* YZr (Cmcm): DFT-r2SCAN Fermi-level DOS projected onto Y 4d orbitals (per eV per Y atom) 0.78, Fermi-level DOS projected onto Zr 4d orbitals (per eV per Zr atom) 0.98